one H atom on free-standing monolayer h-BN with a single B vacancy whose 3 rim atoms are replaced by O, permeation TS; rev-vdW-DF2 on r2SCAN+rVV10 geometries; total spin moment M_s: 1 μ_B
Fe on In's site with added H near the interface of amorphous HfO2 on amorphous In2O3, 3.0 Å into the amorphous In2O3 from interface 1; HSE06 (remark: one site in one model); total spin magnetization in charge state +2: 4 μ_B; maximum Hirshfeld spin moment on a single atom (Fe), charge state +2: 3.48 μ_B